Formula  Symmetry  Theory  Proportion of the equilibrium crystal habit covered by {0001} faces [%]
UV2O6  P-31m  r2SCAN meta-GGA  0.0
hexagonal La10Sn3Sb3  P-62m, #189  r²SCAN+rVV10  7.3
hexagonal Y3S4  P6_3/m, #176  r2SCAN meta-GGA  0.0
trigonal Ba6AgP2  P-31m, #162  r2SCAN meta-GGA  8
trigonal TiNbGaC  P-3m1, #164  r2SCAN meta-GGA  11.2
Ta4AlC3 MAX phase  -  r2SCAN meta-GGA  19
hexagonal Sc2GaS  P6_3/mmc, #194  r²SCAN+rVV10  0.0
trigonal LiCePd2As2  P-3m1, #164  r2SCAN meta-GGA  9.2
hexagonal ThAu2  P6/mmm, #191  r2SCAN meta-GGA  2.8
hexagonal YRh3B2  P6/mmm, #191  r²SCAN+rVV10  0.4
hexagonal Ti3GeN2  P6_3/mmc, #194  r2SCAN meta-GGA  2.6
AlTi4N3 MAX phase  -  r2SCAN meta-GGA  12
hexagonal ordered Sc1.5In0.5N  P6_3/mmc, #194  r2SCAN meta-GGA  16
hexagonal ordered Mg0.875Cd0.125  P-6m2, #187  r2SCAN meta-GGA  22.7
trigonal HgAs2O6  P-31m, #162  r2SCAN meta-GGA  0.0
PtAu15  P-6m2  r2SCAN meta-GGA  23.2
Nb4AlC3 MAX phase  -  r2SCAN meta-GGA  17
hexagonal SrPd3Cu2  P6/mmm, #191  r2SCAN meta-GGA  4.2
Mg15Cd  P-6m2  r2SCAN meta-GGA  22.3